DFT results

Calculations on SnSi₂O₆ [C2] (pressure: 8 GPa) with AM05 yield a me* of 0.52 m0.

Calculations on Mo₂Se₃Te [P3m1] (+1.5% (0001) biaxial strain, out-of-plane dimension fixed) with r²SCAN yield a me* of 0.71 m0.

With PBEsol, we obtain for BiAgKCsBr₆ [F4̄3m] (+2.25% (110) biaxial strain, out-of-plane dimension fixed) (remark: doubtful) a me* of 0.28 m0.

Calculations on Al₂InSc₃N₆ [Cm] (biaxial ε∥ = -1.5%, (001) plane) with PBE yield a me* of 0.48 m0.